Calculated properties

Q: What does DFT (PBEsol) give for X2-O5SiY2 (biaxial ε∥ = -2%, (001) plane)?
A: The average electron effective mass is 0.56 m₀.

Task: estimate the DFT (PBEsol) result for BSb (P4_2/mnm, #136) ([110]–[001] shear strain: +1.2%).
Answer: average electron effective mass 0.36 m₀

Q: What does HSE06 hybrid DFT give for CaSnC2O6 (R-3) (+3% biaxial strain in the (0001) plane, other dimensions held) (remark: doubtful)?
A: The average electron effective mass is 1.25 m₀.

Task: estimate the DFT (PBEsol) result for ordered W0.5Mo0.5O3 (P3m1, #156) (P3m1 ordered phase, 67% dissimilar pairs).
Answer: average electron effective mass 0.81 m₀

Q: What does DFT (PBEsol) give for AuCdKS2 (P2/c, #13)?
A: The average electron effective mass is 0.40 m₀.

Q: What does DFT (PBEsol) give for OZn (P3m1, #156) (biaxial ε∥ = +1.2%, (0001) plane)?
A: The average electron effective mass is 0.12 m₀.
Experimentally, unstrained OZn (P63mc) has an electron mass of 0.26 m_e (average over directions if wurtzite).

Task: estimate the SCAN result for At2Cl2Cs2Pb (I4/mmm, #139).
Answer: average electron effective mass 0.33 m₀

Task: estimate the r2SCAN meta-GGA result for tetragonal O4TiZn2.
Answer: average electron effective mass 1.72 m₀

Task: estimate the r²SCAN+rVV10 result for BrPoSb (P3m1, #156).
Answer: average electron effective mass 0.10 m₀

Task: estimate the r2SCAN meta-GGA result for Ba4Au2BiP (Pmmm).
Answer: average electron effective mass 0.20 m₀

Task: estimate the GLLB-SC result for zinc-blende BeSe (F-43m, #216) (biaxial ε∥ = -1%, (111) plane).
Answer: average electron effective mass 0.35 m₀

Q: What does rVV10 give for C10H8As3O6Nb (C2, #5)?
A: The average electron effective mass is 1.27 m₀.